When Ni5Cu2Au2 (Immm) is calculated with WC (remark: doubtful: it includes the strain energy of another functional's geometry), the E_f is 0.10 eV per atom.
When La4GeSb (P21/m) is calculated with r²SCAN+SOC, the E_f is -0.85 eV per atom.
We ran PET-OMat-S (machine-learned potential) on CoVMn2Mo2 (C2/m) and found that its E_f is -0.10 eV per atom.
When Pt3S4 (Pm-3n) is calculated with DFT-PBEsol, the E_f is -0.16 eV per atom.
We ran DFT (r2SCAN) on Zn2SnMgO4 (Cm) and found that its E_f is -1.71 eV per atom.
We ran DFT (r2SCAN) on CdZn4SSe4 (I-4m2) and found that its E_f is -0.84 eV per atom.
We ran PET-MAD-S 1.6 (machine-learned potential) on Ta5S8 (C2/m) (remark: doubtful: it includes the strain energy of another functional's geometry) and found that its E_f is -1.23 eV per atom.
We ran PET-MAD-S 1.6 (machine-learned potential) on PdRb2SSe (Cmc21) and found that its E_f is -1.04 eV per atom.
When Nb4Co3PtGe4 (Pm) is calculated with DFT-PBEsol, the E_f is -0.56 eV per atom.
When Pd2Cs4Te3Se (Pm) is calculated with hybrid DFT (HSE06), the E_f is -0.99 eV per atom.
We ran WC on VTi7C4 (R3m) (remark: doubtful: it includes the strain energy of another functional's geometry) and found that its E_f is -0.71 eV per atom.
When InPdSr (P-62m) is calculated with r²SCAN+D3(BJ)-ATM, the E_f is -0.70 eV per atom.
We ran DFT-PBEsol on Y4Au6SiGe (Fmm2) and found that its E_f is -0.85 eV per atom.
When Al3In2P4Sb (Cm) is calculated with r²SCAN+SOC (remark: doubtful: it includes the strain energy of another functional's geometry), the E_f is -0.50 eV per atom.
Measurements on Cu2O (Pn-3m) find a formation enthalpy of -169 kJ/mol (298 K). When Cu2O (Cmcm) is calculated with r²SCAN+D4, the E_f is -0.39 eV per atom.
We ran WC on HgAg2GeSSe3 (Cm) (remark: doubtful: it includes the strain energy of another functional's geometry) and found that its E_f is -0.17 eV per atom.
When Cs2GeBr6 (Fm-3m) is calculated with PET-OMat-S (machine-learned potential), the E_f is -1.28 eV per atom.
When Ni4MnCr (Amm2) is calculated with DFT-PBEsol (remark: doubtful), the E_f is 0.03 eV per atom.
When YRh4Ge2 (P42/mnm) is calculated with PET-OMAD-S (machine-learned potential), the E_f is -0.73 eV per atom.
We ran BEEF-vdW on Bi2Pd4Sr (P42/mnm) (remark: doubtful: it includes the strain energy of another functional's geometry) and found that its E_f is -0.41 eV per atom.
When CrRbCs2F6 (Fm-3m) is calculated with vdW-DF (remark: doubtful: it includes the strain energy of another functional's geometry), the E_f is -3.18 eV per atom.
When AgCo5Ti4 (P4/mmm) is calculated with PET-OMat-S (machine-learned potential), the E_f is -0.28 eV per atom.
We ran DFT-PBEsol on GaPdNb (I4mm) and found that its E_f is -0.49 eV per atom.
When a free-standing 2D crystal of PtSn4S3Se7 (Cm) (1 monolayer) is calculated with rVV10, the E_f is -0.26 eV per atom.
We ran DFT (LDA) on Au2SbF8 (C2/m) (remark: doubtful: it includes the strain energy of another functional's geometry) and found that its E_f is -1.50 eV per atom.
We ran PET-OMat-S (machine-learned potential) on Sn3Ba4SiGe4 (P1) and found that its E_f is -0.49 eV per atom.
When Y3CuAg2Al3 (P-62m) is calculated with DFT-PBEsol, the E_f is -0.47 eV per atom.
When Cu2Ag (P3112) is calculated with r²SCAN+SOC (remark: doubtful: it includes the strain energy of another functional's geometry), the E_f is 0.12 eV per atom.
We ran DFT-PBEsol on GaTi3N (P4/mbm) and found that its E_f is -1.11 eV per atom.
We ran DFT-PBEsol on In4AuPdSr2 (Amm2) and found that its E_f is -0.60 eV per atom.
We ran hybrid DFT (HSE06) on GaIn3NAs3 (Cm) (remark: doubtful: it includes the strain energy of another functional's geometry) and found that its E_f is -0.15 eV per atom.
When Ni8LaCaSr2 (R3m) is calculated with SevenNet-0 (machine-learned potential), the E_f is -0.13 eV per atom.